Formula, Symmetry, Method, Largest longitudinal piezoelectric stress constant [C/m2], Largest longitudinal piezoelectric charge coefficient [pC/N], Maximum shear piezoelectric coefficient d [pC/N], Absolute value of the hydrostatic piezoelectric modulus dh [pC/N], max. longitudinal piezo voltage constant g [mV m/N], Highest thickness coupling coefficient k_t² [%]
AlTaO4, No. 109, r²SCAN, 1.05, 2.5, 4.6, 1.2, 15.1, 1.3
BaNdCuO2(BO3), No. 100, r2SCAN and HSE06, 1.41, 9.8, 7.7, 7.5, 58.6, 7.6
Ag2HgSiTeS3, No. 8, r2SCAN+rVV10 and r2SCAN, 0.46, 11.4, 28.7, 4.3, 97.0, 2.0
Ba2MgZrS5, No. 36, r2SCAN+rVV10 and r2SCAN, 0.52, 10.4, 10.4, 5.3, 83.7, 3.3